DFT results

- ZnInNO (100) surface [Pca2_1], 5.9 Å thin film: r²SCAN+D3(BJ)-ATM computed electronic band gap 0.91 eV
- Zn4Hf3SnO12 [P-1]: MACE-MPA-0 (machine-learned potential) Voigt–Reuss–Hill shear modulus 83.00 GPa, E_Hill 214.7 GPa, max. Γ phonon freq. (computed cell) 733.0 cm-1, VRH Poisson's ratio 0.294, longitudinal acoustic velocity (polycrystalline average) 5.966 km s⁻¹, transverse elastic wave velocity in the polycrystal 3.225 km s⁻¹
- ordered HfSn0.5Ge0.5O4 [Cmm2], neutral Sn_Ge defect, 48-atom host supercell: HSE06 average nearest-neighbor outward relaxation at the defect site 0.121 Å, largest displacement magnitude among host-lattice atoms 0.133 Å
- V5Ga2Si [Fmmm], neutral Si-on-Ga antisite, 32-atom cell: PBEsol DOS near EF (about ±0.4 eV) 0.599 states/eV per atom
- orthorhombic-II ZrO2: rMS-RPBEl (remark: doubtful: it includes the strain energy of another functional's geometry) ΔHf -3.19 eV per atom [observed: ZrO2 (α, monoclinic, P21/c): formation enthalpy -263.04 kcal/mol, or -3.8022 eV/atom (single crystal, 298.15 K)]
- B3N2As [I-4m2], (100) surface, 7.1 Å film: r2SCAN (remark: doubtful) work function 3.95 eV
- Nb8Ir (110) surface [I4/mmm], 6.8 Å thin film: HSE06 work function 4.63 eV
- ordered GaP0.25Sb0.75 [R3m], Sn_Sb defect (site 2 of 3), 1 out of 12: r2SCAN DOS near EF (about ±0.4 eV) 0.118 states/eV per atom
- Ag2TeI6 [P-31m]: r²SCAN+D3(BJ) (remark: doubtful) me* 0.56 m_e
- Ni5Si (001) surface [Pmmn], 9.8 Å thin film: PBEsol total magnetic moment per atom 0.15 μB per atom
- CsReCl6 [R-3]: PBEsol lowest Γ-point phonon frequency excluding acoustic modes (imaginary reported as negative) 42.59 cm-1
- ordered PtS0.75Se1.25, 2D sheet: rev-vdW-DF2 (remark: doubtful) electron affinity χ 4.26 eV
- La2Pd3InSi4 [P-4m2], Ag substituting for Pd (5-fold site), 1 in 12: r2SCAN energy of substitution 1.83 eV
- LiTaO3 [Cmcm], F substituting for O (next to 2 Li and 1 Ta), 1 in 18: LDA net spin magnetization integrated over the cell 0.998 μB, highest spin magnetic moment among all atomic sites 0.289 μB
- PtAu2Zn [P4/mmm], Ni_Au defect, 1 out of 16: HISS DOS near EF (about ±0.4 eV) 0.149 states/eV per atom
- NaFeGe2O6 [C2/c], (001) surface, 10.5 Å film: r²SCAN+rVV10 (remark: not the ground state) electron affinity χ 6.36 eV
- Ca2PbI6 [P-31m], sheet, 1 layer: LDA hole conductivity effective mass (directional harmonic mean) 1.276 m_e
- cubic CoSe2 [Pa-3]: SevenNet-0 (machine-learned potential) ΔHf -0.29 eV per atom [observed: formation enthalpy -92.5 kJ/mol (298.15 K, from cell measurements at 343 to 431 K, electrochemical cell)]
- Sr3PdAl3Ge2 [P-62m]: HSE06 compression modulus 57 GPa
- MgCd2Se3 [P3m1]: SCAN computed electronic band gap 1.42 eV
- ordered AlAs0.125Sb0.875 [P3m1], Se_Sb defect (site 2 of 7), 1 out of 21: r²SCAN+D3(BJ) (remark: doubtful) energy of substitution -0.04 eV
- YSc2AlC [P4/mmm], neutral Y vacancy, 30-atom cell, from the pure elements: PET-OMAD-S (machine-learned potential) formation energy E_f 4.27 eV
- CsAuSe2S (001) surface [C2/c], 7.0 Å thin film: MS0 ionization potential (IP) 5.03 eV
- BaPt4Pd8 [C2/m], neutral Pd_Pt defect, 26-atom host supercell: r²SCAN+D3(BJ)-ATM DOS near EF (about ±0.4 eV) 1.138 states/eV per atom